Crystal; Space group; Case; Functional; Density of states N(E) averaged over approximately EF ± 0.4 eV [states/eV per atom]
Ti2Re2S7Te; Pm; on the lattice of W2Re2S7Te; rev-vdW-DF2; 0.356
PdPtBi2O8; P2/m; -; vdW-DF2; 0.395
Y8Se3; R-3m; -; N12; 1.097
CuGeO3; P21/c; -; BEEF-vdW; 0.461